[PBE0-D3(BJ)/SMD//B3LYP-D4] the aqueous cleavage of the Si-O bond of Si(OH)2F-OSi(OH)3 (a cluster model of SiO2) by H3PO4, 3 further explicit waters, etchant at 1 mol/L, associative path (remark: this method missed its lab check; the change with temperature is unreliable): log10 of the Eyring rate per bond in s⁻¹ (80 °C, 1 mol/L of etchant) = 3.1, log10 of the Eyring rate per bond in s⁻¹ (160 °C, 1 mol/L of etchant) = 2.6